First-principles data

DFT (PBEsol) predicts that RhPdBi (No. 129) has a lowest optical phonon at the zone centre (negative if imaginary) of 64.08 cm⁻¹.
rVV10 predicts that Pb4H6Cl10Si4 (No. 2) (at a pressure of 3 GPa) has a lowest optical phonon at the zone centre (negative if imaginary) of 23.42 cm⁻¹.